DFT results

Si-doped polar orthorhombic ZrO2 (Pca2₁) with Si on 6.25% of cation sites, (001) film with ε_xx = ε_yy = -1% in the film plane, one Zr30Si2O64 SQS supercell, homogeneous reversal via space group Pbcm, O atoms traversing the cation planes by r2SCAN+rVV10 => V/N_cation at the transition state 33.04 Å^3, calculated band-gap energy (at the transition state) 4.44 eV
amorphous InGaZnO4 (cooled at 270 K/ps), O atom (neighbours Ga at 1.82 Å (which has 3 O), Zn at 2.07 Å (4 O), Zn at 2.12 Å (5 O), In at 2.38 Å (6 O); 2.65 Å from the defect) at an O vacancy (charge +1; the missing O was bonded to 2 Ga and 1 Zn; nearest metals Ga at 1.8 Å, Ga at 2.0 Å, Zn at 2.5 Å, Zn at 3.1 Å and In at 3.3 Å) by LAK on r2SCAN geometries (remark: a learned potential made the glass; this form is never the stable one in HSE06) => s-channel spin population in the atom's projector augmented-wave sphere 0.005 electrons, n_p↑ − n_p↓ within the atomic PAW sphere 0.082 electrons
SiO2 on Si0.75Ge0.25(110) pseudomorphic to Si, Si atom (bonded to 4 O at 1.57 to 1.74 Å; 2.4 Å from the defect's centre; 2.2 Å into the amorphous SiO2 from the interface) at interstitial H (charge +1; 3.0 Å into the amorphous SiO2 from the interface) in a stack by r2SCAN ΔSCF on HSE06 geometries (remark: atoms' shifts narrowly missed their lab check; one small model of the interface; the frozen core made Si's shifts 12% too large in test molecules; includes this model's interface dipole) => Si 2p core-level shift relative to the mean binding energy inside defect-free Si0.75Ge0.25 4.88 eV
amorphous silicon oxycarbide with 9% C and no H (modelled as Si42C10O64), reaction Si-O + H2 → Si-H + H-O of one molecule with one Si-O bond, at one 1.7 Å bond picked for a low transition state, with the attacked Si bonded to 3 O and 1 C, and the leaving O to 2 Si at an angle of 125° to the bond by r2SCAN+rVV10 (remark: barely checked against measurements; the glass is a bond-switching model; probably about 0.2 eV too low, to judge by coupled cluster on molecules) => transition-state energy relative to the gas-phase molecule and pristine glass 1.47 eV, activation energy E_a from the lowest-energy pre-reaction state at the bond 1.60 eV
antipolar orthorhombic (Pbca) Hf0.5Zr0.5O2 with La on 6.25% of the cation sites and compensating vacancies on 1.56% of the O sites, clamped to the polar phase's (111) plane at +2% biaxial strain, in its own lowest orientation, one quasi-random Hf15Zr15La2O63 cell by LDA (remark: not checked against measurements) => short lattice constant of the pseudocubic cell 5.043 Å, intermediate pseudocubic lattice parameter 5.090 Å, length of the longest pseudocubic cell edge 5.257 Å
gas-phase dissociative electron attachment e⁻ + Y(vinyl)Cl2 → YCl2 + C2H3⁻ by PBE0-D3(BJ)//ωB97X-D3(BJ) (remark: not checked against measurements) => thermodynamic threshold energy at 0 K 2.88 eV
aqueous conversion of [Co(C3H2O4)2(H2O)2]²⁻ (octahedral, quartet, ligand bound by 4 carboxyl O) to [Co(C3H2O4)2(H2O)3]²⁻ (octahedral, quartet, ligand bound by 3 carboxyl O), balanced by liquid water; ligand, in any protonation state: malonate by ωB97M-V/SMD//B3LYP-D4 with 12 explicit outer waters and a learned potential's vibrations (remark: not checked against measurements; unsure by about 10 kJ/mol) => standard Gibbs energy change at 25 °C 16.0 kJ mol⁻¹
diamond cubic Si (space group Fd-3m), interstitial N, charge +1, C2v symmetry, local vibrational mode: the highest of 2, mainly a stretch of Si-N by r2SCAN => harmonic wavenumber shift Δν for ¹⁵N-for-¹⁴N substitution at the defect's nitrogen atom -20.6 cm^-1, isotopic shift Δν in the harmonic approximation (³⁰Si relative to ²⁸Si at a site 1.70 Å from the N of the defect) -8.7 cm^-1
vapor-phase ligand metathesis of TaBr5 with AlCl3 giving TaBr4Cl and AlBrCl2 by collision-limit rate theory on CCSD(T)//ωB97X-D3(BJ) (remark: not checked against measurements; no saddle was found, and the real rate may be far lower) => log10 rate constant (upper bound, cm3 molecule-1 s-1, 100 °C, high-P limit) -9.7, log10 rate constant (upper bound, cm3 molecule-1 s-1, 200 °C, high-P limit) -9.7, log10 rate constant (upper bound, cm3 molecule-1 s-1, 300 °C, high-P limit) -9.6, log10 rate constant (upper bound, cm3 molecule-1 s-1, 400 °C, high-P limit) -9.6
α-cristobalite SiO2(101) with 4.9 Si-H per nm², reaction MoOCl4 → MoOCl4* (with its Mo=O added across a bond of the surface's Si, which opens), 1.63 nm² cell, gas at 10 Pa by transition-state theory on rev-vdW-DF2//r2SCAN+rVV10 (remark: this method missed its lab check on sticking probabilities; the product can fall back, so it assumes a further step that takes 1 s; with estimated vibrations) => log10 of the net rate per site in s⁻¹ at 150 °C, for this reaction in the absence of competing ones -21.6, log10 of the net rate per site in s⁻¹ at 250 °C, for this reaction in the absence of competing ones -20.1, log10 of the net rate per site in s⁻¹ at 350 °C, for this reaction in the absence of competing ones -19.1, log10 of the net rate per site in s⁻¹ at 450 °C, for this reaction in the absence of competing ones -18.3
step c-[C(CH3)(SiCl2)CHCHCHCH](ad) → c-[C(CH3)(SiCl)CHCHCHCH](ad) + Cl(ad) on the Si-terminated (011) facet of PtSi (b < a < c) by optB88-vdW//rev-vdW-DF2 (remark: not checked against measurements; the surface itself rearranges) => reaction energy for separately adsorbed reactants and products -0.05 eV
m-zirconium dioxide, Ru_Zr, total magnetic moment 1 μB for q = -3 and 0 μB for q = -4, metastable configuration at q = -4 by HISS (remark: one charge is never the lowest (negative U); it has rearranged away from the named sites) => offset ΔQ of the potential energy curve minima for charge states -3 and -4 3.37 amu^½ Å, peak atomic displacement for the -3/-4 charge-state pair 0.30 Å